DFT results

* InSiTe3 in P-31m, S_Te, 1 of 18 replaced: rVV10 theoretical E_LUMO − E_HOMO 0.071 eV